Computed values

wurtzite AlN co-doped with Ca (4.17% of cation sites) and Si (4.17% of cation sites), zero stress, one Al₄₄Ca₂Si₂N₄₈ special quasirandom structure (SQS) by LDA (remark: the same calculation in r2SCAN+rVV10 missed its lab check) => thickness coupling coefficient kt² 8.0 %
gas-phase reaction InMe2(CH2SiMe3) → InMe2 + CH2SiMe3 by a collision-limit estimate on r²SCAN-D4//PBE0-D3(BJ) (remark: not checked against measurements) => log10(k∞,max/s⁻¹) at 200 °C -7.3, log10(k∞,max/s⁻¹) at 300 °C -2.5, log10(k∞,max/s⁻¹) at 400 °C 0.8
gas-phase reaction SiH2(OMe2) → SiH2 + Me2O by PBE0-D3(BJ) (remark: not checked against measurements) => enthalpy of bond dissociation at 298 K 89.1 kJ/mol, reaction entropy at 298 K and 1 bar 137 J/(mol K)
α-AlF₃(011̄2), five-coordinated site, reaction AlCl3* → Al vacancy + AlCl3(g) at a top Al atom (originally bonded to 5 F), 1.92 nm² slab cell by HSE06-D3(BJ)//r²SCAN+rVV10 (remark: not checked against measurements; a state may be metastable) => desorption energy (E_des) of the etch product 2.88 eV
gas-phase dissociation MoCpH2⁻ → MoH2 + Cp⁻ by ωB97M-V//ωB97X-D3(BJ) (remark: not checked against measurements) => dissociation energy D_0 2.83 eV
the gas-phase dissociative electron attachment e⁻ + SiPh → Si + Ph⁻ by r²SCAN-D4//ωB97X-D3(BJ) (remark: not checked against measurements) => E_th (thermochemical, 0 K) 2.53 eV
adsorbed CH₂ on clean TiN(100), molecular adsorbate, areal density 0.86 nm⁻² by vdW-DF2 => shortest adsorbate–surface C–Ti distance 2.20 Å
isolated neutral Mn–Mo diatomic system, lowest state identified, spin-unrestricted SCF by scalar-relativistic MP2 (remark: less sure, as one determinant describes the pair poorly; unlike r2SCAN's) => N↑ − N↓ at 1.6 Å separation 3
amorphous InGaZnO4 of low density (5.53 g/cm³), In atom (bonded to 5 O at 2.08 to 2.17 Å), defect-free, quenched sample 1 by r²SCAN (remark: such values missed their lab check, which had only other elements; a learned potential made the glass) => ¹¹⁵In NMR quadrupolar coupling parameter C_Q -182 MHz, EFG asymmetry parameter η 0.62
methylated a-SiO₂ slab modeling SiOCH, bearing 2.8 Si-CH₃ groups and 1.4 OH groups per nm², trihydrido(trimethylamine)aluminium adsorbed, in-plane cell area 1.45 nm² by r²SCAN+rVV10 (remark: not checked against measurements; one patch of a glass that a learned potential made; the slab may have a lower form) => adsorption energy for molecular (undissociated) adsorption, negative if favorable -0.78 eV
fluorinated monoclinic ZrO2(-111), with 18.0 F per nm², reaction Zr(OCH3)* + F* + Si(CH3)3(OCH3)(g) → Zr(OCH3)2* + SiF(CH3)3(g) at a top Zr atom (originally bonded to already come out onto the surface, 6.4 Å from its site, and has 6 F), in a rebuilt form of the surface, 1.33 nm² cell by RPBE//r²SCAN+rVV10 (remark: not checked against measurements; includes a rearrangement of the surface; the surface has many rebuilt forms, and lower ones may exist; the surface is metastable, as it has a lower form) => ligand-uptake reaction energy -0.05 eV
ordered Sc₀.₁₂₅Al₀.₈₇₅N (Cm), hydrogen-for-nitrogen substitution, ordered alloy, Wyckoff 4b, NN: 3 Al + 1 Sc, d_avg = 1.91 Å by r²SCAN with HSE06 band edges (remark: such peaks were too low in GaN) => E_em (radiative h⁺ capture, initial charge +1) 1.68 eV
the gas-phase ion-pair formation e⁻ + PH2(NHMe) → PH2⁻ + NHMe⁺ (rearranged) + e⁻ by B2GP-PLYP-D3(BJ)//ωB97X-D3(BJ) (remark: not checked against measurements) => E_th (thermochemical, 0 K) 7.84 eV
boron replacing one silicon atom 4.6 Å beneath the C54-phase TiSi₂(131) surface terminated by silicon and titanium, unit cell with a < b < c by r²SCAN+rVV10 on rescaled rev-vdW-DF2 geometries (remark: the same calculation in rev-vdW-DF2 missed its lab check on pure metals) => E_form(B_Si) with respect to BH₃(g) − 3/2 H₂(g) and solid Si 0.72 eV
Al₇BN₈ (Cm), magnesium-for-boron substitution, ordered alloy, under the most favorable growth conditions for the defect, Δμ_Mg = -0.85 eV and Δμ_B = -1.72 eV relative to the elemental phases by r²SCAN with HSE06 band edges + a polaron self-interaction correction (remark: the host itself is unstable; the chemical potentials are unsure; not converged with the cell's size; not checked against measurements) => defect formation energy of the 0 charge state for E_F at the valence band edge -0.54 eV
single W atom on free-standing ML 1T-HfSe₂ with a top-bottom Se vacancy pair at the shortest possible separation by HSE06+rVV10 on r²SCAN+rVV10 geometries (remark: the same calculation in r2SCAN+rVV10 missed its lab check; includes a lasting relaxation of the sheet; the empty opening is metastable) => adsorption energy at the most stable site, relative to the isolated atom (positive = bound) 5.25 eV, relative energy of the deepest site (zero: adatom on pristine sheet) -1.20 eV